Computed values

spinel MnFe2O4 (Fd-3m) / r2SCAN+U / ΔHf: -1.83 eV per atom [measured: formation enthalpy = -292.8 kcal/mol (spinel, 298 K, galvanic cell EMF)]
monoclinic Ti2PoSe6 (No. 12) / r2SCAN+rVV10 / ΔHf: -0.86 eV per atom
AgIn0.5Ga0.5Te2 (I-42d), random alloy / r2SCAN+rVV10 / ΔHf: -0.31 eV per atom
rhombohedral Sc2GeI2 (No. 166) / r2SCAN+rVV10 / ΔHf: -1.26 eV per atom